First-principles data

one F atom replacing one O atom in amorphous In-Zn oxide (In:Zn atomic ratio 1:5), mean over sites; HSE06 (relaxed in HSE06) (remark: a learned potential made the glass; not checked against measurements; the sites that gave a value needn't be typical; some of the neutral vacancies are shallow in r2SCAN, and may ionise in a larger cell); Fermi level, counted upwards from the conduction band minimum, at which the ion takes two electrons and parts into a neutral O vacancy and a distant ion (charge +1) 0.81 eV
F on O's site in amorphous Ga-Zn oxide (Ga:Zn = 1:2), at an O site originally bonded to Ga at 1.83 Å, Ga at 1.85 Å, Zn at 1.99 Å; HSE06 (relaxed in HSE06) (remark: a learned potential made the glass; not checked against measurements; one site in one model; includes a lasting rearrangement of the glass); Fermi level, counted upwards from the conduction band minimum, at which the ion takes two electrons and parts into a neutral O vacancy and a distant ion (charge +1) 0.33 eV
Cl on O's site in amorphous InGaZnO4 of low density (5.53 g/cm³), at an O site originally bonded to Ga at 1.81 Å, Ga at 1.90 Å, In at 2.14 Å; DFT-r2SCAN (remark: a learned potential made the glass; not checked against measurements; one site in one model); Fermi level, counted upwards from the conduction band minimum, at which the ion takes two electrons and parts into a neutral O vacancy and a distant ion (charge +1) 0.45 eV
F on O's site in amorphous In-Ga-Zn oxide (In:Ga:Zn = 3:2:1), at an O site originally bonded to Ga at 1.82 Å, Zn at 1.88 Å, In at 2.14 Å; HSE06 (relaxed in HSE06) (remark: a learned potential made the glass; not checked against measurements; one site in one model); Fermi level, counted upwards from the conduction band minimum, at which the ion takes two electrons and parts into a neutral O vacancy and a distant ion (charge +1) 0.49 eV
single F-for-O substitution in an amorphous oxide with cation composition In:Ga:Zn = 10:1:1, at an O site originally bonded to Ga at 1.86 Å, Ga at 1.87 Å, Zn at 1.97 Å; DFT-HSE06 (remark: a learned potential made the glass; not checked against measurements; one site in one model; includes a lasting rearrangement of the glass); Fermi level, counted upwards from the conduction band minimum, at which the ion takes two electrons and parts into a neutral O vacancy and a distant ion (charge +1) 1.36 eV
single F-for-O substitution in an amorphous oxide with cation composition In:Ga:Zn = 2:3:1, at an O site originally bonded to Ga at 1.95 Å, Ga at 2.12 Å, In at 2.13 Å, In at 2.30 Å; DFT-r2SCAN (remark: a learned potential made the glass; not checked against measurements; one site in one model); Fermi level, counted upwards from the conduction band minimum, at which the ion takes two electrons and parts into a neutral O vacancy and a distant ion (charge +1) 0.85 eV
Cl on O's site in amorphous In-Ga-Zn oxide (In:Ga:Zn = 1:3:6), at an O site originally bonded to In at 2.12 Å, Zn at 2.15 Å, In at 2.29 Å, In at 2.41 Å; HSE06 (relaxed in HSE06) (remark: a learned potential made the glass; not checked against measurements; one site in one model; includes a lasting rearrangement of the glass); Fermi level, counted upwards from the conduction band minimum, at which the ion takes two electrons and parts into a neutral O vacancy and a distant ion (charge +1) 0.69 eV
one F atom replacing one O atom in amorphous In-Ga oxide (In:Ga atomic ratio 1:5), at an O site originally bonded to Ga at 1.83 Å, Ga at 1.85 Å, In at 2.13 Å; DFT-HSE06 (remark: a learned potential made the glass; not checked against measurements; one site in one model); Fermi level, counted upwards from the conduction band minimum, at which the ion takes two electrons and parts into a neutral O vacancy and a distant ion (charge +1) 0.31 eV
Cl on O's site in amorphous Ga-Zn oxide (Ga:Zn = 5:1), at an O site originally bonded to Ga at 1.79 Å, Ga at 1.88 Å, Ga at 1.91 Å; HISS (remark: a learned potential made the glass; not checked against measurements; one site in one model); Fermi level, counted upwards from the conduction band minimum, at which the ion takes two electrons and parts into a neutral O vacancy and a distant ion (charge +1) -1.08 eV
one Cl atom replacing one O atom in amorphous In-Zn oxide (In:Zn atomic ratio 5:1), at an O site originally bonded to Zn at 1.90 Å, In at 2.09 Å, In at 2.22 Å; HISS (remark: a learned potential made the glass; not checked against measurements; one site in one model); Fermi level, counted upwards from the conduction band minimum, at which the ion takes two electrons and parts into a neutral O vacancy and a distant ion (charge +1) 1.76 eV
O-site Cl dopant in a-Ga₂O₃, at an O site originally bonded to Ga at 1.79 Å, Ga at 1.86 Å, Ga at 1.98 Å; DFT-HSE06 (remark: a learned potential made the glass; not checked against measurements; one site in one model); Fermi level, counted upwards from the conduction band minimum, at which the ion takes two electrons and parts into a neutral O vacancy and a distant ion (charge +1) -0.43 eV
F on O's site in amorphous In-Ga oxide (In:Ga = 1:1), at an O site originally bonded to Ga at 1.89 Å, Ga at 1.92 Å, In at 2.16 Å, Ga at 2.20 Å; HISS (remark: a learned potential made the glass; not checked against measurements; one site in one model); Fermi level, counted upwards from the conduction band minimum, at which the ion takes two electrons and parts into a neutral O vacancy and a distant ion (charge +1) 0.27 eV
one F atom replacing one O atom in amorphous In-Ga oxide (In:Ga atomic ratio 1:2), at an O site originally bonded to Ga at 1.79 Å, Ga at 1.83 Å; DFT-r2SCAN (remark: a learned potential made the glass; not checked against measurements; one site in one model; a lower form exists); Fermi level, counted upwards from the conduction band minimum, at which the ion takes two electrons and parts into a neutral O vacancy and a distant ion (charge +1) 0.05 eV
F on O's site in amorphous In-Ga-Zn oxide (In:Ga:Zn = 1:3:2), at an O site originally bonded to Ga at 1.84 Å, Zn at 1.98 Å, Ga at 2.01 Å, Zn at 2.16 Å; DFT-r2SCAN (remark: a learned potential made the glass; not checked against measurements; one site in one model); Fermi level, counted upwards from the conduction band minimum, at which the ion takes two electrons and parts into a neutral O vacancy and a distant ion (charge +1) 0.29 eV
F on O's site in amorphous Ga-Zn oxide (Ga:Zn = 2:1), at an O site originally bonded to Ga at 1.84 Å, Ga at 1.86 Å, Ga at 1.87 Å; HISS (remark: a learned potential made the glass; not checked against measurements; one site in one model); Fermi level, counted upwards from the conduction band minimum, at which the ion takes two electrons and parts into a neutral O vacancy and a distant ion (charge +1) -0.35 eV
Cl on O's site in amorphous In-Ga oxide (In:Ga = 2:1), at an O site originally bonded to Ga at 1.85 Å, In at 2.17 Å, In at 2.18 Å, Ga at 2.23 Å; HSE06 (relaxed in HSE06) (remark: a learned potential made the glass; not checked against measurements; one site in one model); Fermi level, counted upwards from the conduction band minimum, at which the ion takes two electrons and parts into a neutral O vacancy and a distant ion (charge +1) 0.48 eV
single F-for-O substitution in an amorphous oxide with cation composition In:Ga:Zn = 3:1:1, at an O site originally bonded to In at 2.06 Å, In at 2.06 Å, In at 2.17 Å; DFT-r2SCAN (remark: a learned potential made the glass; not checked against measurements; one site in one model; it settled at another place or with other bonds; includes a lasting rearrangement of the glass); Fermi level, counted upwards from the conduction band minimum, at which the ion takes two electrons and parts into a neutral O vacancy and a distant ion (charge +1) 0.75 eV
one F atom replacing one O atom in amorphous Ga-Zn oxide (Ga:Zn atomic ratio 1:1), at an O site originally bonded to Ga at 1.79 Å, Zn at 1.90 Å, Zn at 1.95 Å; DFT-r2SCAN (remark: a learned potential made the glass; not checked against measurements; one site in one model); Fermi level, counted upwards from the conduction band minimum, at which the ion takes two electrons and parts into a neutral O vacancy and a distant ion (charge +1) 0.11 eV
one F atom replacing one O atom in amorphous Ga-Zn oxide (Ga:Zn atomic ratio 1:5), at an O site originally bonded to Ga at 1.82 Å, Zn at 1.96 Å, Zn at 2.02 Å, Zn at 2.38 Å; HISS (remark: a learned potential made the glass; not checked against measurements; one site in one model); Fermi level, counted upwards from the conduction band minimum, at which the ion takes two electrons and parts into a neutral O vacancy and a distant ion (charge +1) -0.24 eV
single Cl-for-O substitution in an amorphous oxide with cation composition In:Ga:Zn = 2:1:1, at an O site originally bonded to Ga at 1.84 Å, Zn at 1.86 Å, In at 2.14 Å; DFT-r2SCAN (remark: a learned potential made the glass; not checked against measurements; one site in one model; includes a lasting rearrangement of the glass); Fermi level, counted upwards from the conduction band minimum, at which the ion takes two electrons and parts into a neutral O vacancy and a distant ion (charge +1) 0.85 eV
one Cl atom replacing one O atom in amorphous In-Zn oxide (In:Zn atomic ratio 2:1), at an O site originally bonded to In at 2.05 Å, In at 2.10 Å, In at 2.20 Å, In at 2.34 Å; HSE06 (relaxed in HSE06) (remark: a learned potential made the glass; not checked against measurements; one site in one model); Fermi level, counted upwards from the conduction band minimum, at which the ion takes two electrons and parts into a neutral O vacancy and a distant ion (charge +1) 0.70 eV
single F-for-O substitution in an amorphous oxide with cation composition In:Ga:Zn = 3:1:2, at an O site originally bonded to In at 2.07 Å, In at 2.13 Å, In at 2.15 Å; HSE06 (relaxed in HSE06) (remark: a learned potential made the glass; not checked against measurements; one site in one model; includes a lasting rearrangement of the glass); Fermi level, counted upwards from the conduction band minimum, at which the ion takes two electrons and parts into a neutral O vacancy and a distant ion (charge +1) 0.92 eV
F on O's site in amorphous In-Zn oxide (In:Zn = 1:1), at an O site originally bonded to Zn at 1.95 Å, In at 2.05 Å, In at 2.11 Å; HISS (remark: a learned potential made the glass; not checked against measurements; one site in one model; includes a lasting rearrangement of the glass); Fermi level, counted upwards from the conduction band minimum, at which the ion takes two electrons and parts into a neutral O vacancy and a distant ion (charge +1) 0.56 eV